With LDA, we obtain for Tl6SeI5 [Imm2, no. 44] (dopants far apart) (remark: doubtful: it includes the strain energy of another functional's geometry) a defect pairing energy (negative when pairing is favourable) of -0.137 eV.